DFT results

hybrid DFT (HSE06) predicts that monoclinic NaErCl$_{4}$ (space group P2/c) (remark: 4f levels left out) has a computed least direct gap of 6.43 eV.
hybrid DFT (HSE06) gives orthorhombic Cs$_{2}$PdAs$_{2}$ (space group Cmcm) a computed least direct gap of 1.78 eV.
HSE06+D3 gives trigonal caesium sulphide (space group P$\bar{3}$m1) a computed least direct gap of 3.28 eV, a density of 3.88 g/cm³ and an energy above competing phases of 130 meV/atom. As measured, Cs2S (Pnma) has a density of 4.19 g/cm³ (direct density measurement).
hybrid DFT (HSE06) predicts that tetragonal NaAg$_{2}$TaTe$_{4}$ (space group I$\bar{4}$2m) has a computed least direct gap of 2.04 eV.
hybrid DFT (HSE06) gives tetragonal Ra$_{5}$Sc$_{4}$O$_{11}$ (space group I4/mmm) a computed least direct gap of 3.02 eV.
hybrid DFT (HSE06) gives trigonal yttrium oxyselenide (space group P$\bar{3}$m1) a computed least direct gap of 3.38 eV, a density of 5.58 g/cm³ and an energy above competing phases of -79 meV/atom.
hybrid DFT (HSE06) gives orthorhombic YBiO$_{2}$Cl$_{2}$ (space group Imma) a computed least direct gap of 5.44 eV.
hybrid DFT (HSE06) predicts that scheelite-type CaZnF$_{4}$ has a computed least direct gap of 7.75 eV.